Calculated properties

Y2Cu3Al (R-3m)
functional: DFT-PBEsol
near-Fermi-level density of states (DOS, window half-width ≈ 0.4 eV): 0.626 states/eV per atom